Simulation summary

H-terminated Ge(001)-(2×1) except at the reaction site, reaction GeH2* → Ge* + H2(g) (elimination from an adsorbed fragment; the group's H leaves with one of its own H atoms) bridging the two atoms of one dimer (Ge and Ge), 2.56 nm² surface cell / rev-vdW-DF2//r2SCAN+rVV10 (remark: not checked against measurements; the surface rearranged as it relaxed) / activation energy 0.92 eV / reverse activation energy from the adsorbed products 0.64 eV
F/Si(100)-(2×1) with F-Si-Si-F dimers, etch step (*Si)2(*SiF)Si• + SF4(g) → (*Si)2(*SiF)SiF + SF3(g) (the dangling bond taking F from SF4), 1.18 nm² surface cell / rev-vdW-DF2//r2SCAN+rVV10 (remark: r2SCAN+rVV10 missed its lab check on barriers; semilocal DFT tends to lower or remove radicals' barriers) / forward barrier from the adsorbed state 0.23 eV / transition state energy ETS referenced to the free reactants -0.17 eV / energy barrier for the reverse reaction, starting from an intermediate 1.80 eV